Simulation summary

As• site back-bonded to two Ga and one As, near the interface of Al2O3 grown on As-terminated GaAs(001), 1.6 Å into the GaAs from interface 2, the lower As-terminated (001) face of GaAs against Al2O3, total charge +1, reaction: As-H + H in a bond of the channel → bare As + H2; HISS (remark: one path at one site in one model; the bonds that change differ from those named; an end point may not be fully relaxed; not checked against measurements); energy of the final state relative to the initial state: 1.46 eV
cluster of 4 Nb atoms on the bare monoclinic HfO2(-111) surface, most stable configuration found, no reaction with the surface; HSE06+D3(BJ)//r²SCAN+rVV10 (remark: the same calculation in r2SCAN+rVV10 missed its lab check; rests on an intact structure that is metastable against reacting with the surface); binding energy per atom relative to isolated adatoms (positive = bound): 2.00 eV
Si(CH3)3 + CHF3 abstraction channel of the gas-phase SiH(CH3)3 + CF3 reaction; ωB97X-D3(BJ); molar activation entropy from infinitely separated reactants along the doublet reaction path at 1 bar and 298 K: -137.5 J/(mol K); vibrational zero-point component of Δ‡H on the doublet PES referenced to the separated reactants: -8.0 kJ mol⁻¹
pristine (110) facet of Ta, ordered monolayer of the thiol C11H24OS (R-SH → RS* + ½ H2, R = 11-hydroxyundecyl), molecular coverage 4.35 nm⁻², 1 per periodic cell; r²SCAN+rVV10 on rev-vdW-DF2 geometries (remark: not checked against measurements); ΔE_rxn per molecule (vs uncoated surface + gas, negative if favourable): -3.94 eV; substrate workfunction (WF) before SAM deposition: 5.01 eV
Al atom adsorbed on the Rh(100) surface; r²SCAN+rVV10//rev-vdW-DF2 (remark: the same calculation in rev-vdW-DF2 missed its lab check); formation energy with solid elemental Al as reference: -1.83 eV
amorphous In-Ga-Zn oxide (In:Ga:Zn = 3:1:1), In atom (bonded to 5 O; 2.29 Å from the defect) at an O vacancy holding one H (charge +1; as H on metal; the missing O was bonded to 2 In and 2 Zn; nearest metals Zn at 1.5 Å, In at 2.2 Å, In at 2.3 Å, Zn at 2.3 Å and Zn at 3.4 Å); DFT-r2SCAN (remark: not checked against measurements; a learned potential made the glass; without the cell's charged background, about 0.2 eV higher per unit of positive charge; with the core hole its sign may differ); initial-state In 1s core-level binding energy shift relative to the In average in the defect-free film: -0.19 eV; initial-state indium 1s core-electron binding energy minus that of the same atom without the defect: -0.36 eV
aqueous-phase reaction between HF and Ti(OH)(OSiH3)3 forming SiH3(OH) and TiF(OH)(OSiH3)2, 1 M undissociated species in pure water, implicit solvent only; ωB97M-V/SMD//B3LYP-D4 (remark: checked against only a few measurements; the continuum hydrates HF too weakly); ΔrG(25 °C): -30.3 kJ mol⁻¹; reaction energy (electronic, no ZPE or thermal corrections): -28.5 kJ mol⁻¹
tetragonal strontium titanate, molybdenum replacing titanium (Mo_Ti), M_tot = 0 μ_B at q = +2, M_tot = 1 μ_B at q = +1; HSE06 + one-dimensional multiphonon theory (remark: the carrier changes its orbital on the way; depends on the cell's size; may include a distortion of the host itself; depends on where the coupling is taken; such values missed their lab check badly, and real capture can be far faster); direct multiphonon-emission cross section for valence-band hole capture at 300 K, q = +1: 4.6e-22 cm²; direct multiphonon-emission cross section for valence-band hole capture at 150 K, q = +1: 1.5e-22 cm²; direct multiphonon-emission cross section for valence-band hole capture at 450 K, q = +1: 2e-21 cm²; direct multiphonon rate coefficient for hole capture at T = 300 K into the defect with initial charge q = +1: 3e-15 cm³/s; apparent activation energy Eσ for hole capture at charge +1, from the cross-section near 300 K: 0.08 eV
bixbyite yttrium oxide, complex of fluorine replacing oxygen and fluorine replacing oxygen (F_O–F_O), charge 0, atom: Y with 4 O at 2.21 to 2.32 Å and 2 F at 2.32 to 2.56 Å, 2.2 Å from the defect; HSE06 ΔSCF on r²SCAN geometries (remark: such values missed their lab check, which had only other elements); Y 3d BE shift referenced to the same crystallographic site in the pristine host: -0.04 eV; Y 3d binding energy minus its site-averaged value in the defect-free lattice: -0.07 eV
hydroxylated bixbyite In2O3(111) surface with a bridging OH density of 3.4 nm⁻², reaction O-H* + ZrCp(NMe2)3 → O-Zr(C5H5)(NMe2)2* + HNMe2 (first ligand exchange), 1.78 nm² simulation cell; r²SCAN+rVV10; zero-point energy correction to the activation energy from the adsorbed state: -0.08 eV; zero-point energy correction to the transition-state energy relative to the separated reactants: -0.02 eV; zero-point correction to E_ads before reaction: 0.06 eV; zero-point vibrational energy (ZPVE) correction to the reaction energy between separated reactants and separated products: 0.04 eV
pristine Mo(110) slab, band of the umbrella of CH3 bonded to N (one mode per cell) at the reacting site after the step NMe2* → NMe* + CH3* (earlier: NMe2 is adsorbed alone), slab model with a cell area of 1.1 nm²; DFT-PBEsol (remark: such values missed their lab check in r2SCAN+rVV10; the product may have lower forms); ν̃_harm: 1353 cm^-1
ZrF4(100) in the β phase, top Zr atom (originally bonded to 6 F) carrying 1 PEt3, in-plane supercell area: 1.54 nm2; r²SCAN+rVV10; atoms-in-molecules (AIM) Bader charge of Zr: 2.77 e; combined Bader charge of the ligands: 0.29 e; displacement of the Zr atom away from the surface: 0.07 Å; d_min(Zr–surface): 2.08 Å; number of surface bonds retained by the Zr atom: 5
θ-Al2O3 in C2/m, vacancy of Al, on the Al site with 4 O neighbours at a mean 1.77 Å, net spin 3 μB at charge 0 and 2 μB at charge -1; HISS (remark: the spin is unsure; this method missed its lab check); (0/−) CTL above the VBM: 1.65 eV; (0/−) CTL below the CBM: 6.19 eV
monoclinic ZrO2 in P21/c, Sn on Zr's site, charge -1, spin 1/2, about C1 symmetry; PBEsol on HSE06 geometries (remark: this charge is never the stable one); net spin magnetization summed over all O sites: 0.50 electrons; net spin magnetization summed over all Sn sites: 0.34 electrons; net spin magnetization summed over all Zr sites: 0.16 electrons
gas-phase protolysis Ni(tmeda)Cl2 + HN(CH3)2 → Ni(N(CH3)2)(tmeda)Cl + HCl, tmeda: tetramethylethylenediamine; collision-limit rate theory on ωB97M-V//ωB97X-D3(BJ) (remark: this method missed its lab check on rates; no saddle was found, and the real rate may be far lower); upper limit to log10 of the reaction efficiency k/k_coll at 100 °C (high-pressure limit): -22.1; upper limit to log10 of the reaction efficiency k/k_coll at 200 °C (high-pressure limit): -17.7; upper limit to log10 of the reaction efficiency k/k_coll at 300 °C (high-pressure limit): -14.8; upper limit to log10 of the reaction efficiency k/k_coll at 400 °C (high-pressure limit): -12.8
amorphous InGaO_x (In/Ga = 1/5), In atom (neighbours O at 2.04, 2.09, 2.13, 2.13 and 2.39 Å; nearest metal Ga at 3.12 Å; 2.67 Å from the defect) at an O vacancy (charge +2; the missing O was bonded to 1 In and 2 Ga; nearest metals Ga at 2.5 Å, In at 2.7 Å, In at 3.4 Å, Ga at 3.6 Å and Ga at 3.7 Å); LAK on r²SCAN geometries (remark: such values missed their lab check, which had only other elements; a learned potential made the glass; includes a lasting rearrangement of the glass); C_Q(¹¹⁵In): -239 MHz; electric-field-gradient (EFG) asymmetry η: 0.59